DFT results

reaction Mo(C6H6)2* → Mo(cyclo[CCHCHCHCHCH])(C6H6)* + H* on Mo(110) by harmonic transition-state theory on RPBE//rev-vdW-DF2 (remark: an adsorbate's ring lies on the surface, and has nearly left its metal) => log10 of the site-normalized backward rate constant in s⁻¹ at unit coverages, 300 °C -14.4